Calculated properties

[r²SCAN] Co1 Ni1 Si4 in P4/mmm, m/n superlattice, m = 1, n = 1: density of states within about 0.4 eV of the Fermi energy = 0.170 states/eV per atom